DFT results

Crystal & Symmetry & System & Functional & Theoretical band gap [eV] & experiment \\
\hline
Zn2OS & No. 122 & (110)-oriented surface, film thickness 3.5 Å & HSE12 & 4.4 & ZnO0.5S0.5 (alloy): band gap 2.6 eV (film) \\